Calculated properties

With r2SCAN, we obtain for ordered GaSb0.2As0.8 in I-4 a modulus of elasticity in shear of 45 GPa and an E-modulus of 109 GPa.